Computed values

the reaction CH3CH2CHCH2* → CH3CHCHCH2* + H* on Ru(10-11) by harmonic transition-state theory on rev-vdW-DF2 (remark: this method missed its lab check on barriers) => log10 of the forward rate coefficient in s⁻¹ at 200 °C 12.5, log10 of the forward rate coefficient in s⁻¹ at 300 °C 12.6, log10 of the forward rate coefficient in s⁻¹ at 400 °C 12.7, log10 of the backward rate constant in site⁻¹ s⁻¹ at 300 °C and unit coverages 6.6, log10 of the reaction probability per gas-surface collision at 300 °C 0.0
the reaction MoH2Cp2* → MoHCp2* + H* on Mo(110) precovered with 4.6 H per nm², 1.75 nm² cell by harmonic transition-state theory on rev-vdW-DF2 (remark: this method missed its lab check on clean surfaces' barriers; may be too fast, as any rise to the separated fragments isn't counted) => log10 of the forward rate coefficient in s⁻¹ at 200 °C 10.7, log10 of the forward rate coefficient in s⁻¹ at 300 °C 11.2, log10 of the forward rate coefficient in s⁻¹ at 400 °C 11.5, log10(reaction probability per collision from the gas) at 300 °C, site blocking by the layer ignored 0.0